{"compound": "Mg2 O3 Sc1", "space_group": "P3̄m1, no. 164", "method": "DFT-r2SCAN", "shear modulus [GPa]": 126, "modulus of elasticity in tension [GPa]": 304}
{"compound": "C1 Er1 Fe2 Ga2", "space_group": "P4/mmm, no. 123", "method": "DFT-r2SCAN", "incompressibility [GPa]": 129}
{"compound": "Cu13Mg6Co3RhSb3O26", "space_group": "C2", "method": "r2SCAN+U", "incompressibility [GPa]": 148}
{"compound": "BeGa2GeN4", "space_group": "Pmn21", "system": "temperature: 300, mass of: Be, mass: 24.3", "method": "Boltzmann equation in r2SCAN, with Be's mass set to 24.3", "off-diagonal share of the phonon thermal conductivity at 300 K from r2SCAN Boltzmann transport with one atomic species assigned a different mass [%]": 0.22, "four-phonon contribution to the total scattering rate of heat-carrying phonons at 300 K with one element's mass modified (BTE, r2SCAN) [%]": 2.2, "κ-weighted median phonon MFP at 300 K with mass substitution on one element (Boltzmann transport, r2SCAN meta-GGA) [nm]": 426.3, "κ_ph,a (300 K, r2SCAN BTE, modified mass for one atomic species) [W/mK]": 64.30, "phonon thermal conductivity along the b axis at T = 300 K from r²SCAN Boltzmann transport calculations with the mass of one atomic species modified [W/mK]": 72.64, "phonon thermal conductivity in the c direction at 300 K from the BTE with r2SCAN force constants and one element assigned a different mass [W/mK]": 76.29}
{"compound": "Bi1 Na2 Sn1", "space_group": "P4/mmm, no. 123", "method": "r2SCAN+rVV10", "formation energy [eV/atom]": -0.29}
{"compound": "Cl3 Zr2", "space_group": "P3̄m1, no. 164", "method": "r2SCAN+rVV10, from the Fermi surface", "average Drude plasma frequency [eV]": 0.79}
{"compound": "Mg4 O5 Sc1", "space_group": "R3̄m, no. 166", "method": "DFT-r2SCAN", "D_calc [g/cm3]": 3.82, "energy relative to the most stable decomposition products [meV per atom]": 64, "cohesive energy [eV/atom]": 5.49, "electronic DOS g(E_F) [per eV per atom]": 0.07}
{"compound": "RbK2TbV2O8", "space_group": "P-3m1", "method": "r2SCAN+rVV10", "formation energy [eV/atom]": -2.85}
{"compound": "O8 Pd3 Sn1", "space_group": "Pmn2₁, no. 31", "method": "DFT-r2SCAN", "cell volume per atom [Å^3/atom]": 10.9}
{"compound": "Ge2 Te3", "space_group": "P1, no. 1", "method": "phonons at Γ and the response to a field (r2SCAN+rVV10)", "ε_static as supplied to AMSET": 10.2, "ħω_po [meV]": 14}
{"compound": "Mo2 O6 W1", "space_group": "P3̄1m, no. 162", "method": "r2SCANh", "formation energy [eV/atom]": -2.08}
{"compound": "Fe4 Hf1 Zr1", "space_group": "F4̄3m, no. 216", "method": "r2SCAN, quasi-harmonic to first order", "mean linear thermal expansion coefficient at 300 K from r2SCAN [×10⁻⁶ K⁻¹]": 7.9, "linear thermal expansivity α averaged from 300 K to 1000 K using the r2SCAN meta-GGA [×10⁻⁶ K⁻¹]": 8.4, "mode-averaged Grüneisen parameter at 300 K calculated with the r²SCAN functional": 1.29, "constant-volume thermal pressure coefficient at 300 K from the r2SCAN functional [MPa/K]": 3.40}